Calculated properties

DFT-PBEsol gives Si3C2Ge [Imm2] (+1.6% uniaxial strain along [100]) (remark: doubtful) a strain energy E_s of 1.836 meV atom⁻¹. PET-MAD-S 1.6 (machine-learned potential) predicts that ordered InTe0.5S0.5 [Ima2] (+2.4% biaxial strain in the (001) plane, other dimensions held) has a strain energy E_s of 5.162 meV atom⁻¹ and a ⟨σ_∥⟩ (tension positive) of 1.079 GPa.